Calculated properties

When C at the Ru(0001)/Ti(0001) coincidence interface (most favorable interstitial site, one solute per 1.01 nm² of interface, 16:13 coincidence of surface cells, twist angle 13.9°, in-plane strains of 2.2% and 2.2% in Ti) is calculated with r²SCAN (remark: not checked against measurements; an idealized interface, with no sites tried inside the Ti; a lower, rearranged form isn't counted), the solute trapping energy relative to an interstitial site in bulk Ru, negative if trapped is -2.14 eV.

When chlorotrimethylsilane adsorbed on amorphous SiO2 with a methylated surface, used as a model of SiOCH, having 2.8 Si-CH3 and 1.4 OH per square nanometer (slab cell with a surface area of 1.45 nm²) is calculated with optB88-vdW//r2SCAN+rVV10 (remark: not checked against measurements; one patch of a glass that a learned potential made; the slab may have a lower form), the adsorption energy for molecular (undissociated) adsorption, negative if favourable is -0.79 eV.

We ran r²SCAN on an O atom (bonded to 4 In; 2.94 Å from the defect) at an O vacancy holding one H (charge +1; as H on metal; the missing O was bonded to 1 In and 2 Zn; nearest metals Zn at 1.8 Å, In at 2.2 Å, Zn at 2.9 Å, Ga at 3.1 Å and Ga at 3.2 Å) in low-density a-InGaZnO4 model with ρ = 5.24 g·cm⁻³ (remark: not checked against measurements; a learned potential made the glass; without the cell's charged background, about 0.2 eV higher per unit of positive charge; with the core hole its sign may differ) and found that its initial-state oxygen 1s core-electron binding energy minus its mean value in the film without defects is 0.28 eV and its initial-state contribution to the O 1s binding energy shift, referenced to the same atom with no defect present is -0.05 eV.

When the elementary step CH2CO* + * → CH2* + CO* on Rh(111) is calculated with RPBE//rev-vdW-DF2, the forward activation barrier from the adsorbed reactant is 0.39 eV and the apparent activation energy relative to the gas-phase reactant is -0.42 eV.